With rev-vdW-DF2, we obtain for Se vacancy in freestanding monolayer 1T-PtSe2 (remark: depends on the cell's size; not checked against measurements) a neutral defect formation energy relative to bulk Se of 1.83 eV, a formation energy of the neutral defect under Pt-rich conditions of 1.39 eV and a formation energy of the neutral defect under Se-rich conditions of 1.83 eV.

Calculations on W on Mo's site beside a vacancy of S in free-standing monolayer 2H-MoS2 with r2SCAN+rVV10 (remark: not checked against measurements) yield a formation energy when neutral (from bcc W, bcc Mo and α-S) of 3.19 eV.

Calculations on Nb_W in free-standing monolayer 2H-WSe2 under 2% biaxial compressive strain with rev-vdW-DF2 (remark: depends on the cell's size; a carrier spreads over the cell; a lower bound, as the guest's own compounds aren't counted; not checked against measurements) yield an E_f (q = 0, W-rich, μ_Nb = μ(bcc Nb)) of -0.69 eV and an E_f (q = 0, Se-rich, μ_Nb = μ(bcc Nb)) of -2.13 eV.

With r2SCAN+rVV10, we obtain for H on S's site in free-standing monolayer 1T-PtS2 (remark: a lower bound, as the guest's own compounds aren't counted; not checked against measurements) a formation energy of the neutral defect under Pt-rich conditions, with μ_H referenced to H2 gas of 1.45 eV and a formation energy of the neutral defect under S-rich conditions, with μ_H referenced to H2 gas of 2.00 eV.

With rev-vdW-DF2, we obtain for substitutional Se on the S site in freestanding 2H-WS2 monolayer (remark: a lower bound, as the guest's own compounds aren't counted; not checked against measurements) a neutral defect formation energy under W-rich conditions, with μ_Se referenced to solid Se of -0.74 eV and a neutral defect formation energy under S-rich conditions, with μ_Se referenced to solid Se of 0.50 eV.

Calculations on substitutional Sn on the Mo site in freestanding 2H-MoTe2 monolayer with rev-vdW-DF2 (remark: not checked against measurements) yield a formation energy when neutral (from α-Sn and bcc Mo) of 3.10 eV.

Calculations on OH on S's site in free-standing monolayer 1T-ZrS2 with rev-vdW-DF2 (remark: depends on the cell's size; a lower bound, as the guest's own compounds aren't counted; not checked against measurements) yield a neutral-defect formation energy (zirconium-rich, O from gaseous O2, H from gaseous H2) of -4.33 eV and a neutral-defect formation energy (sulfur-rich, O from gaseous O2, H from gaseous H2) of -1.98 eV.

Calculations on free-standing 1T-SnS2 monolayer with Na at the Sn site with HSE06 (remark: the same atoms are lower as another defect; not checked against measurements) yield a formation energy of the neutral defect with respect to body-centered cubic sodium and α-tin of 2.04 eV.

Calculations on GaSe (monolayer, freestanding) with O2 in place of one selenium atom with HSE06 (remark: a lower bound, as the guest's own compounds aren't counted; not checked against measurements) yield a formation energy of the neutral defect under Ga-rich conditions, with μ_O referenced to O2 gas of -4.84 eV and a formation energy of the neutral defect under Se-rich conditions, with μ_O referenced to O2 gas of -3.42 eV.

With rev-vdW-DF2, we obtain for free-standing 1T-HfS2 monolayer with N at the S site (remark: depends on the cell's size; not checked against measurements) a formation energy of the neutral defect, referenced to N2 gas and α-S of 1.33 eV.

Calculations on Ru_Pd substitutional impurity in unsupported 2D penta-PdSe2 with r2SCAN+rVV10 (remark: a lower bound, as the guest's own compounds aren't counted; not checked against measurements) yield a formation energy of the neutral defect (Se-rich, Ru from hcp Ru) of 1.21 eV and a formation energy of the neutral defect (Pd-rich, Ru from hcp Ru) of 1.72 eV.

Calculations on substitutional Ge on the Ga site in freestanding GaTe monolayer with HSE06 (remark: not checked against measurements) yield a formation energy when neutral (from diamond-structure Ge and solid Ga) of 1.66 eV.

Calculations on single F adatom on a freestanding 1T-HfSe2 monolayer with HSE06 (remark: depends on the cell's size; not checked against measurements) yield a neutral defect formation energy referenced to F2 gas of -1.83 eV.

Calculations on substitutional Cu on the Ga site in freestanding GaS monolayer with r2SCAN+rVV10 (remark: not checked against measurements) yield a formation energy when neutral (from fcc Cu and solid Ga) of 1.89 eV.

With HSE06, we obtain for In adatom on a freestanding h-BN monolayer (remark: lacks dispersion, which matters here; not checked against measurements) a neutral defect formation energy relative to bulk In of 2.25 eV.

With rev-vdW-DF2, we obtain for Cu on In's site in free-standing monolayer InSe (remark: a lower bound, as the guest's own compounds aren't counted; not checked against measurements) a neutral defect formation energy (In-rich, Cu from fcc Cu) of 1.57 eV and a neutral defect formation energy (Se-rich, Cu from fcc Cu) of 0.68 eV.

Calculations on O-doped puckered GeS monolayer, O on the S sublattice, free-standing with rev-vdW-DF2 (remark: a lower bound, as the guest's own compounds aren't counted; not checked against measurements) yield a formation energy of the neutral defect under Ge-rich conditions, with μ_O referenced to O2 gas of -1.97 eV and a formation energy of the neutral defect under S-rich conditions, with μ_O referenced to O2 gas of -1.51 eV.

Calculations on Ge on Mo's site in free-standing monolayer 2H-MoSe2 with rev-vdW-DF2 (remark: not checked against measurements) yield a formation energy when neutral (from diamond-structure Ge and bcc Mo) of 4.28 eV.

With rev-vdW-DF2, we obtain for O_S substitutional impurity in unsupported Janus monolayer WSSe with 2H structure (remark: not checked against measurements) a formation energy of the neutral defect, referenced to O2 gas and α-S of -1.27 eV.

With r2SCAN+rVV10, we obtain for Au_Pd substitutional impurity in unsupported 2D penta-PdS2 (remark: not checked against measurements) a formation energy when neutral (from fcc Au and fcc Pd) of 1.47 eV.

Calculations on single O adatom on a freestanding 1T-SnSe2 monolayer with r2SCAN+rVV10 (remark: the same atoms are lower as another defect; not checked against measurements) yield a neutral defect formation energy referenced to O2 gas of -0.72 eV.

With r2SCAN+rVV10, we obtain for the S interstitial embedded within the layer of free-standing single-layer Janus 2H-MoSSe (remark: the same atoms are lower as another defect; not checked against measurements) a formation energy of the neutral defect relative to α-S of 4.97 eV.